Calculated properties

Within GGA-PBEsol, Ca3YAu4Li4 [Cm] is found to have an enthalpy of formation of -0.52 eV/atom.
Tl2PbI4 [C2/m] was studied in DFT-LDA (remark: doubtful: it includes the strain energy of another functional's geometry), where its enthalpy of formation equals -0.81 eV/atom.
In5Ga2P5As2 [R3m] was studied in r²SCAN, where its enthalpy of formation equals -0.39 eV/atom.
rhombohedral B3Al4P3As4 [#160] was studied in r2SCAN+rVV10 (remark: doubtful: it includes the strain energy of another functional's geometry), where its enthalpy of formation equals -0.23 eV/atom.
orthorhombic NbPSe [#71] was studied in BEEF-vdW, where its enthalpy of formation equals -0.69 eV/atom.
trigonal Sr3NbSn2O9 [#164] was studied in HSE, where its enthalpy of formation equals -2.39 eV/atom.
hexagonal MgCuP [#189] was studied in PET-OMAD-S (machine-learned potential), where its enthalpy of formation equals -0.46 eV/atom.
Within HSE, cubic Mn6Zn2CN [#225] is found to have an enthalpy of formation of -0.12 eV/atom.
monoclinic Zn5Se4Te [#12] was studied in HSE (remark: doubtful: it includes the strain energy of another functional's geometry), where its enthalpy of formation equals -0.49 eV/atom.
Within GGA-PBEsol, RhIn2 [P4/mmm] is found to have an enthalpy of formation of -0.33 eV/atom.
RbAgSb2S4 [C2] was studied in r²SCAN, where its enthalpy of formation equals -0.52 eV/atom.
tetragonal HfNbMo6 [#123] was studied in HSE (remark: doubtful: it includes the strain energy of another functional's geometry), where its enthalpy of formation equals -0.03 eV/atom.
Within N12, Ca3Sn2PbSe6 [C2/m] is found to have an enthalpy of formation of -1.12 eV/atom.
orthorhombic Pd6In3Ti2Ga [#65] was studied in rev-vdW-DF2 (remark: doubtful: it includes the strain energy of another functional's geometry), where its enthalpy of formation equals -0.56 eV/atom.
Within HSE, orthorhombic Hf3TiC4 [#65] is found to have an enthalpy of formation of -1.00 eV/atom.
Within PET-OMAD-S (machine-learned potential), Ti3C2Ga [P63/mmc] is found to have an enthalpy of formation of -0.89 eV/atom.